Relaxed structures from a DFT study of interstitial Cu at the Frank partial of vacancy type in Si (Fd-3m)

They can include metastable forms and reference structures, such as a clean host or a free molecule. Learned potentials proposed many of the starting structures, and made any amorphous part.

The defect in the dipole's cell (CuSi616, charge -1), relaxed in r2SCAN:
617
Lattice="21.269 -20.057 -2.2998 19.0102 20.057 1.6686 0 0 15.3992" pbc="T T T"
Si 34.037 -6.075 -0.583
Si 34.051 -3.684 -0.603
Si 29.563 -3.253 -0.597
Si 36.274 -2.793 -0.613
Si 31.864 -7.089 -0.544
Si 22.985 -13.389 -0.36
Si 23.018 -11.039 -0.364
Si 29.713 -10.616 -0.443
Si 25.247 -10.176 -0.391
Si 25.28 -7.822 -0.39
Si 20.745 -7.286 -0.355
Si 27.469 -6.841 -0.428
Si 27.491 -4.479 -0.415
Si 22.95 -4.198 -0.354
Si 18.616 -1.131 -0.367
Si 18.42 -17.278 -0.337
Si 20.695 -16.525 -0.346
Si 20.728 -14.175 -0.341
Si 16.172 -13.299 -0.309
Si 16.199 -10.939 -0.299
Si 18.481 -10.328 -0.33
Si 18.505 -8.009 -0.337
Si 14.022 -6.867 -0.297
Si 20.748 -4.977 -0.349
Si 14.044 -4.535 -0.331
Si 16.351 -4.162 -0.344
Si 22.802 -1.912 -0.288
Si 11.757 -9.693 -0.203
Si 11.731 -7.308 -0.169
Si 24.917 -1.087 -0.219
Si 7.355 -6.034 -0.09
Si 24.909 1.181 -0.103
Si 27.168 1.56 -0.064
Si 7.39 -3.621 -0.046
Si 9.663 -2.878 -0.049
Si 2.813 -0.376 0.043
Si 7.313 0.441 0.131
Si 9.55 -0.346 0.243
Cu 29.22 1.414 1.05
Si 33.026 -0.511 1.235
Si 30.723 -0.261 1.177
Si 30.739 -3.943 1.349
Si 32.94 -2.93 1.336
Si 13.193 -1.363 1.275
Si 39.694 -0.378 1.307
Si 37.446 0.392 1.29
Si 30.494 3.282 1.337
Si 30.726 -6.362 1.383
Si 15.472 -1.137 1.432
Si 32.837 3.686 1.355
Si 32.91 6.099 1.398
Si 26.363 -13.265 1.539
Si 26.391 -10.893 1.529
Si 28.576 -9.902 1.49
Si 28.614 -7.521 1.488
Si 24.126 -7.146 1.544
Si 26.333 -3.889 1.546
Si 15.449 1.128 1.528
Si 28.541 7.412 1.473
Si 28.511 9.785 1.507
Si 21.849 -17.286 1.576
Si 24.109 -16.49 1.569
Si 17.3 -14.122 1.606
Si 24.132 -14.129 1.562
Si 19.58 -13.423 1.587
Si 19.616 -11.083 1.59
Si 21.871 -10.318 1.566
Si 15.11 -10.076 1.635
Si 21.898 -7.984 1.565
Si 15.113 -7.734 1.623
Si 17.404 -7.231 1.591
Si 17.431 -4.934 1.581
Si 24.136 -4.816 1.561
Si 19.65 -4.217 1.577
Si 12.971 -3.647 1.593
Si 19.635 -1.912 1.566
Si 21.779 -1.138 1.628
Si 17.557 1.949 1.603
Si 23.953 4.206 1.644
Si 26.251 4.607 1.594
Si 26.257 6.939 1.589
Si 21.786 8.049 1.646
Si 21.798 10.367 1.644
Si 24.077 10.998 1.605
Si 24.091 13.358 1.619
Si 12.837 -10.621 1.705
Si 26.133 -1.59 1.691
Si 21.735 1.163 1.675
Si 17.366 4.227 1.677
Si 12.778 4.411 1.739
Si 19.563 5.009 1.663
Si 19.55 7.316 1.672
Si 14.993 7.798 1.714
Si 15.024 10.156 1.718
Si 17.25 11.041 1.685
Si 17.278 13.393 1.686
Si 19.532 14.19 1.661
Si 19.56 16.541 1.671
Si 21.832 17.298 1.659
Si 8.41 -6.973 1.819
Si 10.658 -6.355 1.782
Si 10.665 -3.939 1.833
Si 23.879 1.933 1.786
Si 12.804 6.786 1.756
Si 10.567 10.57 1.773
Si 3.973 -3.542 1.908
Si 6.244 -2.792 1.896
Si 3.987 2.802 1.944
Si 10.694 3.14 1.933
Si 6.225 3.657 1.935
Si 6.235 6.048 1.911
Si 8.416 7.041 1.879
Si 6.193 -0.382 2.029
Si 3.954 0.411 1.98
Si 27.861 -0.049 2.146
Si 10.572 0.678 2.226
Si 29.732 -1.032 3.143
Si 12.616 -0.116 3.142
Si 36.282 -2.798 3.24
Si 36.32 -0.401 3.211
Si 34.086 0.391 3.172
Si 31.866 -7.09 3.311
Si 34.043 -6.086 3.281
Si 34.062 -3.699 3.262
Si 29.604 -3.401 3.346
Si 33.99 2.817 3.256
Si 36.267 3.567 3.254
Si 31.863 7.051 3.343
Si 29.713 -10.614 3.41
Si 27.462 -6.864 3.431
Si 16.472 -1.896 3.377
Si 14.236 1.582 3.447
Si 29.592 4.139 3.359
Si 29.6 6.506 3.413
Si 18.416 -17.278 3.506
Si 20.693 -16.526 3.502
Si 20.726 -14.176 3.508
Si 22.983 -13.392 3.49
Si 16.171 -13.321 3.543
Si 23.016 -11.043 3.487
Si 18.475 -10.338 3.52
Si 25.244 -10.185 3.461
Si 18.499 -8.018 3.513
Si 25.274 -7.834 3.464
Si 20.74 -7.294 3.494
Si 20.741 -4.985 3.499
Si 14.043 -4.537 3.52
Si 27.487 -4.512 3.462
Si 16.35 -4.164 3.505
Si 22.944 -4.209 3.492
Si 22.8 -1.924 3.549
Si 18.616 -1.132 3.48
Si 18.569 1.167 3.53
Si 27.318 3.688 3.514
Si 25.172 7.794 3.523
Si 25.167 10.137 3.521
Si 27.438 10.703 3.454
Si 16.192 -10.955 3.552
Si 11.755 -9.697 3.649
Si 14.021 -6.869 3.554
Si 24.918 -1.108 3.609
Si 20.712 1.941 3.589
Si 13.979 3.864 3.639
Si 20.66 4.247 3.583
Si 16.168 4.816 3.611
Si 22.875 4.972 3.571
Si 16.162 7.142 3.63
Si 22.888 7.271 3.567
Si 18.386 7.996 3.601
Si 18.401 10.329 3.605
Si 13.882 10.871 3.649
Si 20.653 11.105 3.575
Si 13.909 13.247 3.642
Si 20.679 13.444 3.581
Si 16.131 14.133 3.614
Si 22.954 14.153 3.552
Si 16.152 16.497 3.61
Si 18.408 17.302 3.598
Si 11.73 -7.312 3.682
Si 24.919 1.161 3.709
Si 11.668 7.477 3.693
Si 11.705 9.862 3.692
Si 7.354 -6.034 3.76
Si 7.39 -3.621 3.804
Si 9.662 -2.877 3.8
Si 9.558 6.313 3.804
Si 2.812 -0.374 3.893
Si 0.564 0.395 3.872
Si 27.214 1.377 3.868
Si 7.363 2.876 3.864
Si 9.548 3.886 3.852
Si 7.312 0.444 3.98
Si 9.549 -0.345 4.093
Si 30.75 0.28 4.942
Si 13.192 -1.362 5.124
Si 32.984 -0.459 5.072
Si 37.454 0.392 5.143
Si 32.922 -2.907 5.177
Si 39.7 -0.378 5.161
Si 30.592 2.908 5.171
Si 32.865 3.649 5.206
Si 32.905 6.078 5.248
Si 28.578 -9.906 5.347
Si 28.616 -7.525 5.348
Si 30.751 -6.407 5.271
Si 30.779 -4.015 5.254
Si 15.471 -1.136 5.28
Si 28.535 7.418 5.35
Si 21.847 -17.285 5.426
Si 24.108 -16.489 5.42
Si 24.132 -14.128 5.413
Si 19.583 -13.423 5.438
Si 26.363 -13.265 5.391
Si 19.616 -11.084 5.44
Si 26.392 -10.892 5.382
Si 21.871 -10.318 5.416
Si 21.896 -7.984 5.416
Si 17.398 -7.238 5.44
Si 24.123 -7.143 5.395
Si 17.426 -4.94 5.43
Si 24.126 -4.813 5.413
Si 19.646 -4.223 5.426
Si 26.316 -3.872 5.397
Si 12.97 -3.647 5.442
Si 19.635 -1.916 5.411
Si 15.448 1.128 5.375
Si 17.557 1.949 5.449
Si 26.251 4.572 5.45
Si 26.26 6.914 5.438
Si 28.507 9.791 5.373
Si 17.305 -14.125 5.461
Si 15.103 -10.09 5.484
Si 15.107 -7.744 5.472
Si 21.781 -1.146 5.469
Si 21.74 1.155 5.516
Si 17.365 4.226 5.525
Si 23.951 4.192 5.495
Si 19.563 5.008 5.511
Si 19.549 7.315 5.52
Si 21.785 8.048 5.495
Si 21.797 10.367 5.493
Si 17.247 11.041 5.535
Si 24.076 10.997 5.453
Si 17.277 13.394 5.535
Si 24.09 13.357 5.468
Si 19.53 14.191 5.51
Si 19.559 16.542 5.52
Si 21.83 17.301 5.508
Si 12.828 -10.638 5.555
Si 10.657 -6.355 5.632
Si 26.105 -1.572 5.551
Si 23.889 1.916 5.61
Si 12.777 4.411 5.588
Si 12.803 6.787 5.606
Si 14.992 7.798 5.564
Si 15.023 10.157 5.569
Si 10.569 10.571 5.627
Si 8.408 -6.969 5.672
Si 10.665 -3.938 5.682
Si 6.242 -2.786 5.743
Si 8.416 7.042 5.731
Si 3.971 -3.537 5.755
Si 3.952 0.412 5.83
Si 3.986 2.803 5.795
Si 10.694 3.141 5.783
Si 6.225 3.658 5.786
Si 6.235 6.049 5.762
Si 6.191 -0.378 5.878
Si 27.72 0.137 5.876
Si 10.573 0.679 6.075
Si 29.734 -0.702 6.828
Si 12.618 -0.115 6.991
Si 34.083 0.394 7.014
Si 34.043 -6.069 7.129
Si 34.053 -3.671 7.109
Si 29.602 -3.177 7.113
Si 36.282 -2.795 7.09
Si 36.318 -0.398 7.059
Si 34.012 2.814 7.118
Si 36.282 3.566 7.11
Si 31.882 -7.112 7.186
Si 16.472 -1.897 7.224
Si 29.615 3.972 7.159
Si 29.613 6.404 7.22
Si 31.857 7.027 7.191
Si 22.988 -13.385 7.341
Si 23.022 -11.034 7.337
Si 29.715 -10.619 7.266
Si 25.252 -10.166 7.31
Si 25.288 -7.807 7.313
Si 20.736 -7.297 7.345
Si 27.48 -6.811 7.277
Si 27.513 -4.434 7.297
Si 22.933 -4.214 7.344
Si 18.616 -1.134 7.326
Si 14.241 1.582 7.296
Si 27.436 10.707 7.309
Si 18.423 -17.277 7.363
Si 20.698 -16.523 7.355
Si 20.73 -14.173 7.359
Si 16.172 -13.321 7.394
Si 16.191 -10.957 7.402
Si 18.474 -10.339 7.37
Si 18.496 -8.02 7.363
Si 14.019 -6.873 7.402
Si 20.733 -4.989 7.35
Si 14.041 -4.539 7.368
Si 16.348 -4.165 7.354
Si 22.775 -1.932 7.405
Si 18.57 1.165 7.374
Si 20.714 1.938 7.431
Si 27.311 3.683 7.387
Si 20.657 4.245 7.43
Si 22.872 4.967 7.419
Si 22.886 7.267 7.415
Si 25.172 7.786 7.367
Si 18.383 7.997 7.449
Si 25.167 10.133 7.366
Si 20.65 11.107 7.422
Si 20.677 13.446 7.429
Si 22.951 14.16 7.397
Si 11.755 -9.703 7.497
Si 11.728 -7.315 7.53
Si 24.886 -1.114 7.468
Si 13.979 3.863 7.487
Si 16.167 4.815 7.459
Si 16.16 7.142 7.479
Si 11.668 7.476 7.545
Si 11.706 9.861 7.547
Si 18.4 10.329 7.453
Si 13.884 10.867 7.505
Si 13.913 13.24 7.501
Si 16.134 14.131 7.467
Si 16.156 16.495 7.463
Si 18.41 17.302 7.45
Si 7.35 -6.019 7.604
Si 9.663 -2.874 7.649
Si 24.856 1.154 7.573
Si 7.388 -3.611 7.65
Si 2.815 -0.375 7.745
Si 0.567 0.395 7.725
Si 27.133 1.39 7.735
Si 7.363 2.875 7.715
Si 9.548 3.885 7.702
Si 9.559 6.312 7.655
Si 7.312 0.443 7.83
Si 9.55 -0.344 7.942
Si 30.726 0.347 8.812
Si 32.963 -0.434 8.915
Si 30.736 -3.908 9.049
Si 32.911 -2.876 9.026
Si 13.197 -1.361 8.973
Si 39.697 -0.377 9.012
Si 37.45 0.394 8.994
Si 30.726 -6.343 9.088
Si 15.477 -1.136 9.13
Si 30.601 2.91 9.061
Si 32.872 3.652 9.061
Si 32.907 6.076 9.102
Si 26.364 -13.261 9.24
Si 26.393 -10.886 9.23
Si 28.576 -9.893 9.193
Si 28.615 -7.504 9.19
Si 24.125 -7.137 9.244
Si 26.319 -3.858 9.241
Si 15.454 1.129 9.224
Si 28.548 7.369 9.169
Si 28.514 9.761 9.205
Si 21.849 -17.285 9.279
Si 24.109 -16.488 9.271
Si 17.305 -14.123 9.313
Si 24.133 -14.126 9.263
Si 19.584 -13.422 9.289
Si 19.617 -11.082 9.29
Si 21.872 -10.315 9.266
Si 15.103 -10.087 9.334
Si 21.897 -7.981 9.265
Si 15.107 -7.742 9.322
Si 17.397 -7.237 9.29
Si 17.424 -4.939 9.281
Si 24.129 -4.808 9.259
Si 19.642 -4.222 9.277
Si 12.972 -3.645 9.291
Si 19.624 -1.916 9.263
Si 21.766 -1.144 9.324
Si 17.564 1.948 9.299
Si 23.946 4.195 9.345
Si 26.247 4.588 9.308
Si 26.258 6.924 9.285
Si 21.781 8.049 9.341
Si 21.795 10.369 9.339
Si 24.07 11.01 9.289
Si 24.087 13.367 9.31
Si 12.829 -10.634 9.405
Si 26.085 -1.564 9.406
Si 21.713 1.158 9.374
Si 17.363 4.225 9.372
Si 12.779 4.409 9.438
Si 19.558 5.009 9.357
Si 19.546 7.316 9.367
Si 14.994 7.795 9.416
Si 15.026 10.153 9.422
Si 17.25 11.04 9.386
Si 17.279 13.393 9.387
Si 19.532 14.191 9.361
Si 19.56 16.541 9.372
Si 21.832 17.3 9.359
Si 8.407 -6.957 9.504
Si 10.658 -6.35 9.478
Si 10.666 -3.935 9.53
Si 23.854 1.923 9.476
Si 12.805 6.783 9.456
Si 10.576 10.554 9.492
Si 3.973 -3.541 9.607
Si 6.244 -2.789 9.596
Si 3.986 2.803 9.645
Si 10.695 3.139 9.633
Si 6.224 3.657 9.637
Si 6.235 6.048 9.614
Si 8.417 7.038 9.585
Si 6.193 -0.38 9.73
Si 27.697 0.145 9.723
Si 3.954 0.412 9.682
Si 10.574 0.677 9.925
Si 29.709 -0.68 10.691
Si 12.619 -0.116 10.84
Si 36.275 -2.791 10.939
Si 36.305 -0.395 10.907
Si 34.066 0.4 10.869
Si 31.868 -7.084 11.004
Si 34.037 -6.06 10.973
Si 34.042 -3.661 10.957
Si 29.592 -3.158 10.967
Si 34.009 2.819 10.977
Si 36.281 3.568 10.964
Si 29.61 3.99 11.032
Si 31.857 7.032 11.042
Si 29.715 -10.614 11.108
Si 27.48 -6.804 11.126
Si 27.51 -4.425 11.144
Si 16.474 -1.893 11.078
Si 14.242 1.581 11.144
Si 29.61 6.419 11.074
Si 27.432 10.725 11.129
Si 18.419 -17.275 11.217
Si 20.696 -16.523 11.206
Si 20.73 -14.172 11.21
Si 22.987 -13.384 11.19
Si 16.171 -13.317 11.245
Si 23.022 -11.032 11.186
Si 18.475 -10.337 11.219
Si 25.252 -10.163 11.16
Si 18.498 -8.017 11.212
Si 25.289 -7.803 11.161
Si 20.737 -7.294 11.194
Si 20.735 -4.987 11.199
Si 14.045 -4.533 11.218
Si 16.352 -4.16 11.205
Si 22.935 -4.21 11.192
Si 18.619 -1.131 11.183
Si 18.568 1.168 11.233
Si 27.303 3.706 11.239
Si 25.159 7.83 11.194
Si 25.16 10.164 11.2
Si 22.954 14.155 11.25
Si 16.193 -10.952 11.252
Si 11.755 -9.687 11.344
Si 14.023 -6.864 11.251
Si 22.768 -1.928 11.256
Si 24.874 -1.104 11.324
Si 20.71 1.944 11.295
Si 13.981 3.861 11.338
Si 20.65 4.25 11.277
Si 16.169 4.813 11.311
Si 22.861 4.974 11.265
Si 16.164 7.138 11.33
Si 22.883 7.275 11.26
Si 18.386 7.995 11.3
Si 18.403 10.328 11.304
Si 20.653 11.105 11.273
Si 13.914 13.249 11.348
Si 20.68 13.444 11.28
Si 16.136 14.133 11.318
Si 16.154 16.498 11.314
Si 18.41 17.302 11.301
Si 11.733 -7.304 11.378
Si 24.846 1.164 11.428
Si 11.674 7.465 11.399
Si 11.715 9.846 11.402
Si 13.886 10.871 11.353
Si 7.355 -6.032 11.456
Si 7.391 -3.62 11.502
Si 9.663 -2.877 11.499
Si 9.561 6.308 11.506
Si 2.814 -0.376 11.595
Si 0.565 0.395 11.575
Si 27.122 1.412 11.576
Si 7.364 2.874 11.565
Si 9.549 3.882 11.553
Si 7.314 0.441 11.681
Si 9.551 -0.346 11.792
Si 30.697 0.33 12.697
Si 13.194 -1.362 12.823
Si 32.947 -0.434 12.769
Si 37.442 0.395 12.843
Si 30.732 -6.358 12.928
Si 30.738 -3.938 12.887
Si 32.904 -2.88 12.883
Si 39.692 -0.377 12.86
Si 30.581 2.942 12.946
Si 32.861 3.658 12.917
Si 28.577 -9.897 13.037
Si 28.617 -7.512 13.034
Si 15.473 -1.136 12.981
Si 32.904 6.085 12.955
Si 28.527 7.461 12.979
Si 28.503 9.82 13.029
Si 21.85 -17.285 13.127
Si 24.11 -16.489 13.119
Si 24.133 -14.127 13.111
Si 19.582 -13.421 13.138
Si 26.363 -13.262 13.088
Si 19.617 -11.081 13.139
Si 26.393 -10.888 13.078
Si 21.872 -10.313 13.115
Si 21.899 -7.979 13.114
Si 17.405 -7.228 13.14
Si 24.126 -7.134 13.092
Si 17.432 -4.931 13.131
Si 24.131 -4.803 13.107
Si 19.652 -4.215 13.128
Si 26.318 -3.849 13.089
Si 12.972 -3.646 13.142
Si 19.637 -1.909 13.119
Si 15.448 1.128 13.077
Si 26.214 4.688 13.105
Si 26.243 7 13.103
Si 24.076 11.002 13.148
Si 17.303 -14.12 13.163
Si 15.111 -10.071 13.182
Si 15.114 -7.729 13.171
Si 26.094 -1.55 13.247
Si 21.78 -1.134 13.183
Si 21.735 1.169 13.231
Si 17.557 1.949 13.153
Si 17.365 4.226 13.226
Si 23.938 4.211 13.187
Si 19.562 5.009 13.211
Si 19.549 7.316 13.22
Si 21.785 8.05 13.193
Si 21.798 10.368 13.191
Si 17.252 11.04 13.236
Si 17.281 13.393 13.237
Si 24.09 13.36 13.165
Si 19.534 14.19 13.212
Si 19.561 16.541 13.221
Si 21.833 17.298 13.21
Si 12.839 -10.614 13.251
Si 10.658 -6.353 13.33
Si 23.881 1.935 13.349
Si 12.78 4.405 13.29
Si 12.808 6.778 13.309
Si 14.996 7.794 13.264
Si 15.028 10.153 13.269
Si 10.57 10.572 13.322
Si 8.41 -6.97 13.365
Si 10.666 -3.937 13.382
Si 6.245 -2.792 13.445
Si 8.418 7.042 13.43
Si 3.974 -3.543 13.458
Si 3.955 0.411 13.531
Si 3.988 2.802 13.495
Si 10.696 3.137 13.484
Si 6.226 3.658 13.486
Si 6.236 6.049 13.462
Si 6.193 -0.383 13.579
Si 27.701 0.169 13.551
Si 10.573 0.676 13.776
Si 29.686 -0.842 14.507
Si 12.617 -0.117 14.692
Si 34.056 0.399 14.717
Si 36.298 -0.395 14.756
Si 33.994 2.822 14.833
Si 36.272 3.568 14.816
Si 29.562 4.195 14.813
Si 16.472 -1.894 14.928
Si 29.585 6.551 14.866
Si 31.857 7.061 14.887
Si 14.239 1.58 14.998
Si 27.271 3.834 14.995
Si 27.437 10.708 14.996
Si 18.567 1.168 15.082
Si 20.709 1.944 15.144
Si 20.657 4.25 15.133
Si 22.87 4.976 15.12
Si 22.887 7.275 15.114
Si 25.171 7.807 15.068
Si 25.165 10.146 15.066
Si 20.655 11.105 15.124
Si 20.68 13.443 15.13
Si 22.956 14.153 15.102
Si 18.408 17.302 15.149
Si 13.982 3.861 15.19
Si 16.169 4.815 15.162
Si 16.164 7.141 15.181
Si 11.669 7.475 15.242
Si 18.387 7.996 15.151
Si 11.706 9.861 15.241
Si 18.404 10.328 15.155
Si 13.884 10.87 15.197
Si 13.911 13.246 15.19
Si 16.133 14.133 15.165
Si 16.152 16.499 15.161
Si 0.565 0.395 15.422
Si 7.364 2.874 15.414
Si 9.549 3.884 15.401
Si 9.56 6.311 15.353
